Computed values

Calculations on a bilayer of GaSe-type Ga2SSe (Se-Ga-Ga-S from the bottom) on GaSe-type Ga2SSe (S-Ga-Ga-Se from the bottom) midway between AbbA BaaB and AbbA CbbC stacking (sites lettered from the bottom, anions in capitals) with LDA (remark: not checked against measurements) yield an energy referenced to the AbbA BaaB stacking configuration of 15.03 meV per unit cell and a spacing of the atomic planes bounding the van der Waals gap of 3.273 Å.